r²SCAN predicts that UPdMgO6 in #149 has a net magnetic moment μ of 0.00 μB per atom.
HSEsol predicts that Be2ZnO3 in #36 has a net magnetic moment μ of 0.00 μB per atom.
r²SCAN gives WSi2O7 in #100 a net magnetic moment μ of 0.00 μB per atom.
r²SCAN gives Ni5Ca in #63 a net magnetic moment μ of 0.48 μB per atom.
r²SCAN gives Cd2Cr3IrS8 in R-3m a net magnetic moment μ of 0.00 μB per atom.
r²SCAN predicts that CoGe2As4 in #164 has a net magnetic moment μ of 0.00 μB per atom.
r²SCAN+rVV10 predicts that Th2CsI5 in #57 has a net magnetic moment μ of 0.00 μB per atom.
r²SCAN predicts that Pt2Mg2SbTe in #115 has a net magnetic moment μ of 0.00 μB per atom.